Computed values

| formula | theory | remark | thermodynamic threshold energy at 0 K [eV] |
|---|---|---|---|
| gas-phase ion-pair formation e⁻ + AlH(SMe) → AlH⁺ + SMe⁻ + e⁻ | ωB97M-V//ωB97X-D3(BJ) | not checked against measurements | 8.63 |